At the DFT (r2SCAN) level, Na₂CN₂ (space group C2/m, #12) shows a shear modulus of 24 GPa and an elastic modulus of 62 GPa.
At the r2SCAN+U level, VMg₃₀CaO₃₂ (space group P4/mmm, #123) shows a volumetric mass density of 3.65 g cm⁻³ and an energy above the lowest-energy combination of other phases of 20 meV per atom.
At the DFT (r2SCAN) level, Pb₃Hg₈ (space group P1̄, #2) shows a volumetric mass density of 12.15 g cm⁻³, a cohesive energy (E_coh) of 1.09 eV per atom and a density of states at the Fermi level of 0.33 per eV per atom.
According to DFT (r2SCAN), pyrite-type Bi₂Pt has a formation energy per atom of -0.3 eV per atom.
According to DFT (r2SCAN), AlNi₄Y₂Si₃ (space group P4̄m2, #115) has a net magnetization of 0.0 μ_B/atom.
At the DFT (r2SCAN) level, pyrochlore Ru₂Cd₂O₇ shows a shear modulus of 90 GPa and an elastic modulus of 231 GPa.
According to hybrid DFT (HSE06), Li₅PSe₄Cl₂ (space group Amm2, #38) has a calculated minimum direct band gap of 2.54 eV.
According to r2SCAN, intrinsic part, bands filled at 300 K, BiBaAs₂ (space group C2/m, #12) has a r2SCAN spin Hall conductivity with spin polarization parallel to the spin current of 109 ħ/e S/cm and a spin Hall conductivity (r2SCAN) of -26 ħ/e S/cm.
According to DFT (r2SCAN), Rh₆PrGe₄ (space group P6̄m2, #187) has a volumetric mass density of 10.12 g cm⁻³, an energy above the lowest-energy combination of other phases of -40 meV per atom and a density of states at the Fermi level of 0.35 per eV per atom.
According to DFT (r2SCAN), Nd6TmS8 (space group Fm-3m) (remark: 4f moments left out) has a net magnetization of 0.0 μ_B/atom.
At the phonons alone in r2SCAN, at 300 K level, L21 Ni₂MgSb shows an electron MFP at 300 K from r²SCAN of 7.3 nm.
According to DFT (r2SCAN), Pd₃SrO₆ (space group Cmmm, #65) has a bulk elastic modulus of 178 GPa.